Calculated properties

Zn at the Σ7 (321)[-111] symmetric tilt grain boundary in fcc Ir, substituting for Ir 1.4 Å from the boundary plane, one solute atom per 0.83 nm²
functional: DFT (r2SCAN)
remark: this method missed its lab check
segregation energy ΔE_seg from a bulk Ir substitutional site (negative if bound): -0.08 eV

tin at the coincidence-lattice interface of iridium (111) with the tantalum-terminated (0001) face of WC-type TaN, substitution at the most open Ir site, coverage one solute per 1.02 nm², 16 and 13 surface cells matched, relative rotation 13.9°, TaN strained 2.7% and 2.7%
functional: DFT (r2SCAN)
remark: not checked against measurements; an idealized interface, with no sites tried inside the TaN
segregation energy ΔE_seg from a bulk Ir substitutional site (negative if bound): 0.44 eV